First-principles data

| compound | symmetry | theory | bulk modulus [GPa] |
|---|---|---|---|
| NaCuClI | No. 123 | PET-MAD-S 1.6 (machine-learned potential) | 35 |